Computed values

Crystal & Symmetry & Method & Result \\
\hline
Hf$_2$V$_3$Fe & P6$_3$/mmc & r2SCAN & n(Hf 5d) per atom summed over filled states 3.2; barycentre of the filled part of the Hf 5d band referenced to the Fermi energy -1.50 eV; n(V 3d) per atom summed over filled states 3.9; barycentre of the filled part of the V 3d band referenced to the Fermi energy -1.35 eV; n(Fe 3d) per atom summed over filled states 6.8; barycentre of the filled part of the Fe 3d band referenced to the Fermi energy -2.22 eV \\
BeGa$_2$S$_4$ & I$\bar{4}$2m & r2SCAN & n(Ga 4s) per atom summed over filled states 0.9; centroid of the occupied Ga 4s PDOS (E$_{VBM}$ = 0) -7.13 eV; n(Ga 4p) per atom summed over filled states 1.6; n(S 3p) per atom summed over filled states 4.5; centroid of the occupied S 3p PDOS (E$_{VBM}$ = 0) -2.38 eV \\
Sr$_2$Al$_3$O$_6$F & P$\bar{1}$ & r2SCAN & n(Al 3p) per atom summed over filled states 0.7; centroid of the occupied Al 3p PDOS (E$_{VBM}$ = 0) -2.68 eV; n(O 2p) per atom summed over filled states 5.3; centroid of the occupied O 2p PDOS (E$_{VBM}$ = 0) -1.67 eV; n(F 2p) per atom summed over filled states 5.8; centroid of the occupied F 2p PDOS (E$_{VBM}$ = 0) -2.44 eV \\
Rb$_3$Tm$_2$BiS$_6$ & C2/m & r2SCAN+rVV10 & n(S 3p) per atom summed over filled states 4.9; centroid of the occupied S 3p PDOS (E$_{VBM}$ = 0) -1.63 eV \\
LaMgSn6 & P4/mmm & r2SCAN & n(La 5d) per atom summed over filled states 2.3; barycentre of the filled part of the La 5d band referenced to the Fermi energy -2.48 eV; n(La 4f) per atom summed over filled states 0.2; barycentre of the filled part of the La 4f band referenced to the Fermi energy -1.27 eV; n(Sn 5s) per atom summed over filled states 1.6; barycentre of the filled part of the Sn 5s band referenced to the Fermi energy -6.85 eV \\
Rh$_6$Ga$_5$Al & Immm & r2SCAN & n(Al 3p) per atom summed over filled states 2.0; barycentre of the filled part of the Al 3p band referenced to the Fermi energy -5.05 eV \\
CsNa$_2$SbO$_4$ & I$\bar{4}$2m & r2SCAN & n(O 2p) per atom summed over filled states 5.1; centroid of the occupied O 2p PDOS (E$_{VBM}$ = 0) -1.16 eV \\
C20H14BN & P21 & r2SCAN+rVV10 & n(N 2p) per atom summed over filled states 3.6; centroid of the occupied N 2p PDOS (E$_{VBM}$ = 0) -6.51 eV \\
Sr$_2$NiCuSb$_2$ & P$\bar{6}$m2 & r2SCAN+rVV10 & n(Sb 5p) per atom summed over filled states 4.5; barycentre of the filled part of the Sb 5p band referenced to the Fermi energy -2.51 eV \\
ScHf$_3$Zr$_3$N$_8$ & R$\bar{3}$m & r2SCAN & n(N 2p) per atom summed over filled states 4.1; barycentre of the filled part of the N 2p band referenced to the Fermi energy -4.30 eV \\
Zr$_2$PdZn$_3$ & Fmmm & r2SCAN & n(Zr 4d) per atom summed over filled states 3.5; barycentre of the filled part of the Zr 4d band referenced to the Fermi energy -2.07 eV; n(Pd 4d) per atom summed over filled states 9.3; barycentre of the filled part of the Pd 4d band referenced to the Fermi energy -3.52 eV; n(Zn 3d) per atom summed over filled states 9.9; barycentre of the filled part of the Zn 3d band referenced to the Fermi energy -7.49 eV \\
SrSnBi & Cm & r2SCAN+rVV10 & n(Bi 6p) per atom summed over filled states 3.7; barycentre of the filled part of the Bi 6p band referenced to the Fermi energy -2.37 eV \\
C$_{13}$H$_{24}$ClNO & P$\bar{1}$ & r2SCAN+rVV10 & n(N 2p) per atom summed over filled states 2.9; centroid of the occupied N 2p PDOS (E$_{VBM}$ = 0) -6.31 eV; n(Cl 3p) per atom summed over filled states 5.7; centroid of the occupied Cl 3p PDOS (E$_{VBM}$ = 0) -0.13 eV \\
CsTmZnTe$_3$ & Cmcm & r2SCAN+rVV10 & n(Cs 5p) per atom summed over filled states 6.0; centroid of the occupied Cs 5p PDOS (E$_{VBM}$ = 0) -8.64 eV; n(Tm 5d) per atom summed over filled states 1.9; n(Zn 3d) per atom summed over filled states 10; centroid of the occupied Zn 3d PDOS (E$_{VBM}$ = 0) -7.00 eV; n(Te 5s) per atom summed over filled states 1.8 \\
Y$_3$RhIr$_2$InSn$_2$ & Amm2 & r2SCAN & n(Y 4d) per atom summed over filled states 2.1; barycentre of the filled part of the Y 4d band referenced to the Fermi energy -2.56 eV; n(Rh 4d) per atom summed over filled states 8.5; barycentre of the filled part of the Rh 4d band referenced to the Fermi energy -2.44 eV; n(Ir 5d) per atom summed over filled states 8.2; barycentre of the filled part of the Ir 5d band referenced to the Fermi energy -2.36 eV \\
LaMnGe3 & I4mm & r2SCAN & n(Ge 4s) per atom summed over filled states 1.5; barycentre of the filled part of the Ge 4s band referenced to the Fermi energy -8.46 eV; n(Ge 4p) per atom summed over filled states 2.7; barycentre of the filled part of the Ge 4p band referenced to the Fermi energy -3.05 eV \\
PtIn$_6$Si$_2$O$_9$ & Fm$\bar{3}$m & r2SCAN & n(Si 3p) per atom summed over filled states 0.9; centroid of the occupied Si 3p PDOS (E$_{VBM}$ = 0) -5.83 eV; n(O 2p) per atom summed over filled states 5.0; centroid of the occupied O 2p PDOS (E$_{VBM}$ = 0) -4.22 eV \\
Rb$_3$CeAc$_2$Te$_6$ & C2/m & r2SCAN+rVV10 & n(Rb 4p) per atom summed over filled states 6.0; centroid of the occupied Rb 4p PDOS (E$_{VBM}$ = 0) -11.41 eV; n(Ce 5d) per atom summed over filled states 1.7; n(Ce 4f) per atom summed over filled states 1.2; centroid of the occupied Ce 4f PDOS (E$_{VBM}$ = 0) -0.13 eV; n(Ac 6d) per atom summed over filled states 1.8 \\
Pd$_4$InSn & C2/m & r2SCAN & n(Pd 4d) per atom summed over filled states 9.4; barycentre of the filled part of the Pd 4d band referenced to the Fermi energy -2.89 eV; n(In 5s) per atom summed over filled states 1.0; barycentre of the filled part of the In 5s band referenced to the Fermi energy -6.64 eV; n(In 5p) per atom summed over filled states 2.0; barycentre of the filled part of the In 5p band referenced to the Fermi energy -3.80 eV \\
Ca$_2$Au$_2$Sn & P4/mbm & r2SCAN & n(Au 5d) per atom summed over filled states 9.8; barycentre of the filled part of the Au 5d band referenced to the Fermi energy -4.82 eV; n(Sn 5s) per atom summed over filled states 1.8; barycentre of the filled part of the Sn 5s band referenced to the Fermi energy -7.07 eV; n(Sn 5p) per atom summed over filled states 3.4; barycentre of the filled part of the Sn 5p band referenced to the Fermi energy -2.20 eV \\
RhIr$_2$InB & P4/mmm & r2SCAN & n(Rh 4d) per atom summed over filled states 8.3; barycentre of the filled part of the Rh 4d band referenced to the Fermi energy -2.89 eV; n(Ir 5d) per atom summed over filled states 8.0; barycentre of the filled part of the Ir 5d band referenced to the Fermi energy -3.18 eV; n(In 5s) per atom summed over filled states 1.1; barycentre of the filled part of the In 5s band referenced to the Fermi energy -6.92 eV \\
NaSrCrH$_6$ & F$\bar{4}$3m & r2SCAN & n(Cr 3d) per atom summed over filled states 4.9; centroid of the occupied Cr 3d PDOS (E$_{VBM}$ = 0) -0.68 eV; n(H 1s) per atom summed over filled states 1.4; centroid of the occupied H 1s PDOS (E$_{VBM}$ = 0) -1.67 eV \\
HfTi$_2$Ge & Cmcm & r2SCAN & n(Hf 5d) per atom summed over filled states 3.1; barycentre of the filled part of the Hf 5d band referenced to the Fermi energy -1.95 eV; n(Ti 3d) per atom summed over filled states 2.9; barycentre of the filled part of the Ti 3d band referenced to the Fermi energy -1.22 eV; n(Ge 4s) per atom summed over filled states 1.3; barycentre of the filled part of the Ge 4s band referenced to the Fermi energy -9.12 eV \\
C$_{16}$H$_{22}$Cl$_6$F$_2$N$_2$Sn & P$\bar{1}$ & r2SCAN+rVV10 & n(N 2p) per atom summed over filled states 3.5; centroid of the occupied N 2p PDOS (E$_{VBM}$ = 0) -7.34 eV; n(H 1s) per atom summed over filled states 0.6; centroid of the occupied H 1s PDOS (E$_{VBM}$ = 0) -5.49 eV; n(Sn 5s) per atom summed over filled states 1.1; centroid of the occupied Sn 5s PDOS (E$_{VBM}$ = 0) -8.20 eV \\